* Sc2SbTe [R-3m], Zr substituting for Sc, 1 in 14: HSE substitutional energy 1.11 eV
* hexagonal FeGe [P6/mmm], Re substituting for Ge (site 2 of 2), 1 in 18: r²SCAN (remark: doubtful: it includes the strain energy of another functional's geometry) substitutional energy 1.73 eV
* TaMn4Rh [No. 216], Ti(Mn), 1 in 16: SevenNet-0 (machine-learned potential) substitutional energy -0.23 eV
* Mg7YZn5 [No. 5], Cd(Zn) (12-fold site), 1 in 10: LDA (remark: doubtful: it includes the strain energy of another functional's geometry) substitutional energy -0.07 eV
* IrNiSi4 [No. 166], Zn(Si) (4-fold site), 1 in 16: GGA-PBEsol substitutional energy 0.59 eV
* La2Ir3AgSb4 [No. 21], As(Sb) (site 3 of 3), 1 in 12: GGA-PBEsol substitutional energy -0.15 eV
* In4Al3Sb7 [Imm2], Pb substituting for In (site 2 of 2), 1 in 8: PET-OMAD-S (machine-learned potential) substitutional energy 0.75 eV
* B11 TiAu, Ga(Ti), 1 in 16: HSE substitutional energy 0.67 eV
* Pb5CdS3Se3 [No. 25], I(S) (site 1 of 3), 1 in 6: MACE-MPA-0 (machine-learned potential) substitutional energy 0.19 eV
* ZrNi4Ga [No. 216], Cd(Ga), 1 in 4: r²SCAN substitutional energy 0.43 eV
* InZnBr3 [P1], Au substituting for Zn (site 1 of 2), 1 in 6: GGA-PBEsol substitutional energy 2.26 eV
* ordered PtS0.2Se0.8Te [No. 156], P(Se) (site 4 of 4), 1 in 12: r2SCAN+D3(BJ) substitutional energy 0.30 eV